Relaxed structures from a DFT study of the aqueous equilibrium [Mo(H2O)6]³⁺ + C6H4O2²⁻ ⇌ [Mo(C6H4O2)(H2O)4]⁺ + 2 H2O; ligand, in any protonation state: catecholate

They can include metastable forms and fragments. Learned potentials proposed many of the starting structures.

A dissolved species (6 C, 12 H, 1 Mo and 6 O atoms, charge +1, quartet), relaxed in B3LYP-D4 in a continuum of water:
25
pbc="F F F"
Mo 0.525 -1.343 -0.288
O -1.225 -0.471 0.27
C -1.139 0.871 0.414
C -2.209 1.681 0.803
C -2.026 3.068 0.927
C -0.778 3.641 0.661
C 0.303 2.835 0.268
C 0.13 1.453 0.143
O 1.114 0.604 -0.231
H -3.179 1.22 1.008
H -2.866 3.698 1.232
H -0.638 4.721 0.758
H 1.284 3.27 0.058
O 2.452 -2.242 -0.919
O -0.093 -1.186 -2.367
O 1.193 -1.579 1.768
O -0.216 -3.432 -0.228
H 3.16 -2.277 -0.253
H 0.347 -4.116 -0.631
H 0.499 -1.566 -3.038
H 0.767 -2.28 2.291
H -1.116 -3.6 -0.554
H 1.163 -0.777 2.319
H -0.318 -0.293 -2.68
H 2.865 -1.899 -1.729

A dissolved species (6 C, 14 H, 1 Mo and 7 O atoms, charge +1, quartet), relaxed in B3LYP-D4 in a continuum of water:
28
pbc="F F F"
Mo -1.31 0.692 0.636
O -0.559 -0.995 -0.199
C 0.692 -1.221 -0.643
C 0.949 -1.343 -2.019
C 2.23 -1.632 -2.5
C 3.286 -1.8 -1.599
C 3.052 -1.668 -0.226
C 1.774 -1.375 0.265
O 1.603 -1.285 1.614
H 0.108 -1.215 -2.707
H 2.398 -1.727 -3.576
H 4.292 -2.029 -1.959
H 3.866 -1.792 0.493
O -2.256 2.52 1.467
O -0.428 0.192 2.395
O -2.218 1.216 -1.324
O 0.424 1.858 0.056
O -3.081 -0.455 1.176
H -2.605 2.461 2.373
H -1.722 3.332 1.442
H -0.168 0.937 2.958
H 0.795 -0.75 1.882
H -3.089 1.647 -1.334
H -2.266 0.497 -1.977
H 0.301 2.528 -0.637
H 0.929 2.286 0.769
H -3.055 -0.878 2.052
H -3.939 0 1.122

A dissolved species (6 C, 12 H, 1 Mo and 6 O atoms, charge +1, quartet), relaxed in B3LYP-D4 in a continuum of water:
25
pbc="F F F"
Mo 1.354 -0.218 0.467
O -0.395 0.585 1.124
C -1.407 0.472 0.233
C -2.695 0.968 0.456
C -3.686 0.802 -0.526
C -3.39 0.143 -1.723
C -2.098 -0.357 -1.956
C -1.105 -0.196 -0.985
O 0.163 -0.643 -1.126
H -2.913 1.481 1.396
H -4.691 1.192 -0.348
H -4.163 0.015 -2.485
H -1.853 -0.874 -2.888
O 3.209 -1.131 -0.335
O 0.862 -2.155 1.329
O 2.542 0.295 2.267
O 1.916 1.717 -0.352
H 4.042 -0.642 -0.219
H 3.195 -1.419 -1.263
H 1.42 -2.482 2.055
H -0.058 -2.259 1.63
H 3.147 1.053 2.201
H 3.048 -0.413 2.702
H 1.184 2.353 -0.439
H 2.369 1.712 -1.214

A dissolved species (6 C, 12 H, 1 Mo and 6 O atoms, charge +1, quartet), relaxed in B3LYP-D4 in a continuum of water:
25
pbc="F F F"
Mo 1.252 -0.347 -0.651
O -0.105 -1.12 0.65
C -1.113 -0.269 0.948
C -2.167 -0.585 1.809
C -3.173 0.363 2.059
C -3.123 1.621 1.45
C -2.067 1.948 0.584
C -1.062 1.01 0.33
O -0.01 1.24 -0.489
H -2.195 -1.573 2.279
H -3.996 0.111 2.733
H -3.908 2.357 1.645
H -2.016 2.928 0.102
O 0.133 -1.025 -2.389
O 2.552 -2.142 -0.773
O 2.681 0.612 -2.049
O 2.449 0.321 1.039
H -0.8 -0.75 -2.42
H 0.136 -1.982 -2.563
H 2.2 -2.968 -0.4
H 2.909 -2.375 -1.647
H 2.613 0.376 -2.99
H 3.628 0.586 -1.832
H 3.223 0.875 0.837
H 1.959 0.789 1.738

A dissolved species with 12 outer waters (6 C, 36 H, 1 Mo and 18 O atoms, charge +1, quartet), relaxed in B3LYP-D4 in a continuum of water:
61
pbc="F F F"
Mo -0.027 0.082 -0.335
O -1.236 -0.425 1.282
C -2.199 0.498 1.537
C -3.135 0.355 2.565
C -4.105 1.348 2.77
C -4.139 2.479 1.949
C -3.203 2.629 0.914
C -2.235 1.644 0.704
O -1.3 1.723 -0.279
H -3.096 -0.535 3.198
H -4.835 1.231 3.575
H -4.895 3.252 2.109
H -3.217 3.508 0.264
O -1.339 -1.012 -1.647
O 1.256 -1.682 -0.328
O 1.081 0.848 -2.032
O 1.309 1.144 0.969
H -1.995 -0.536 -2.239
H -0.877 -1.692 -2.191
H 1.074 -2.386 0.358
H 2.238 -1.467 -0.311
H 1.489 0.243 -2.715
H 1.735 1.549 -1.793
H 1.942 1.735 0.5
H 1.792 0.669 1.718
O 0.14 -1.549 3.367
H -0.406 -1.092 2.68
H 0.382 -2.386 2.922
O 0.11 4.078 -0.303
H -0.305 4.624 -0.987
H -0.428 3.248 -0.279
O -3.105 0.239 -3.159
H -2.809 1.185 -3.091
H -3.021 0.008 -4.097
O 2.394 -0.068 3.009
H 1.623 -0.654 3.223
H 3.133 -0.67 2.775
O -2.051 -2.995 0.963
H -2.305 -3.086 0.032
H -1.828 -2.034 1.067
O 3.806 -1.027 -0.348
H 4.154 -1.236 0.551
H 3.834 -0.059 -0.411
O 2.083 -0.835 -3.829
H 1.854 -0.587 -4.738
H 1.527 -1.624 -3.625
O 0.55 -3.56 1.43
H 0.852 -4.472 1.307
H -0.422 -3.549 1.224
O 0.46 -2.75 -2.734
H 0.87 -2.597 -1.851
H 0.401 -3.711 -2.849
O 4.551 -1.697 2.224
H 4.478 -2.646 2.415
H 5.422 -1.437 2.564
O -2.178 2.726 -2.626
H -1.823 2.404 -1.757
H -1.393 2.938 -3.153
O 2.445 2.837 -0.821
H 1.682 3.461 -0.697
H 3.242 3.373 -0.939

A dissolved species with 12 outer waters (6 C, 36 H, 1 Mo and 18 O atoms, charge +1, quartet), relaxed in B3LYP-D4 in a continuum of water:
61
pbc="F F F"
Mo -0.388 -0.33 0.244
O -1.783 -0.494 1.743
C -2.602 0.572 1.848
C -3.54 0.729 2.875
C -4.343 1.881 2.92
C -4.208 2.873 1.946
C -3.267 2.727 0.913
C -2.464 1.587 0.863
O -1.534 1.374 -0.106
H -3.636 -0.056 3.63
H -5.074 1.996 3.724
H -4.833 3.769 1.983
H -3.149 3.495 0.145
O -1.672 -1.481 -1.082
O 0.591 -2.222 0.78
O 1.075 -0.193 -1.385
O 0.884 0.807 1.562
H -2.243 -0.862 -1.602
H -1.231 -2.042 -1.772
H -0.056 -2.802 1.262
H 0.954 -2.688 -0.017
H 1.412 -1.118 -1.556
H 1.888 0.379 -1.312
H 1.293 1.633 1.141
H 0.439 1.107 2.403
O -2.717 0.638 -2.42
H -3.63 0.934 -2.549
H -2.373 1.112 -1.622
O -0.235 3.506 -1.107
H -0.109 3.34 -2.054
H -0.762 2.731 -0.778
O 2.892 -1.116 2.004
H 2.241 -1.775 1.691
H 2.354 -0.296 1.97
O 4.664 -0.895 -0.019
H 4.055 -0.997 0.765
H 5.547 -0.743 0.35
O 1.678 -2.785 -1.577
H 1.107 -3.026 -2.335
H 2.626 -2.983 -1.78
O -0.354 -0.006 -3.833
H 0.206 0.069 -3.031
H -1.237 0.277 -3.516
O 4.368 -2.967 -1.821
H 4.549 -2.269 -1.146
H 4.772 -3.774 -1.467
O -0.501 -2.688 -3.235
H -0.465 -1.79 -3.652
H -1.047 -3.237 -3.816
O -0.322 1.59 3.829
H -1.28 1.552 3.657
H -0.146 2.521 4.038
O 1.968 2.882 0.399
H 1.23 3.183 -0.188
H 2.576 2.39 -0.197
O 3.379 1.16 -1.228
H 3.958 0.463 -0.822
H 3.781 1.388 -2.079
O -1.424 -3.133 2.306
H -1.76 -2.207 2.223
H -2.101 -3.688 1.89
